Computed values

Crystal; Symmetry; Theory; Theoretical bandgap energy [eV]
hafnium zirconium nitride HfZrN; Cmmm; HISS; 0.00